Simulation summary

GeSi2 in I41/amd, (110)-oriented surface, slab thickness 6.9 Å, H-passivated
functional: DFT (PBEsol)
electron affinity: 3.54 eV